Crystal & System & Theory & Remark & Result \\
\hline
(111) surface of germanium with one H atop every top-layer Ge atom & etch step (*Ge)3GeBr + HF(g) → (*Ge)2GeBrF + *GeH (HF breaking the Ge-Ge back bond), in-plane supercell area: 1.25 nm2 & rev-vdW-DF2//r2SCAN+rVV10 & not checked against measurements & pre-reaction adsorption energy, negative for a bound state -0.26 eV; product energy with respect to the separated reactants 0.65 eV \\
otherwise clean GaN(10-10), strained by +1.5% in its plane & reaction NH3(g) + CH3* → NH2* + CH4(g) (exchange with a surface group; the molecule's H atom bonds to the surface group's C atom, and the rest of the molecule stays on the surface) at a surface Ga atom, a neighbouring N bears H, 1.35 nm² cell & RPBE//r2SCAN+rVV10 & not checked against measurements & adsorption energy prior to reaction, negative for binding -0.96 eV; reaction energy from separated reactants to separated products -0.36 eV; pre-desorption reaction energy, from separated reactants to adsorbed products 0.26 eV \\
bare Ge(001)-2×1 surface & reaction SiH3CH3(g) → SiH2CH3* + H* (dissociative adsorption; SiH2CH3 goes to the P atom and H to the Ge atom) at the two atoms of one dimer (bare Ge and bare P), 2.56 nm² simulation cell & RPBE//r2SCAN+rVV10 & not checked against measurements & adsorption energy prior to reaction, negative for binding 0.02 eV; E_rxn (product vs. separated reactants) -0.77 eV \\
MgF2(110) surface & ligand transfer F* + TiCl4 → Cl* + TiFCl3, which hands Cl to a top Mg atom (originally bonded to 5 F), in-plane supercell area: 1.58 nm2 & HSE06-D3(BJ)//r2SCAN+rVV10 & not checked against measurements & pre-reaction adsorption energy, negative for a bound state -1.49 eV \\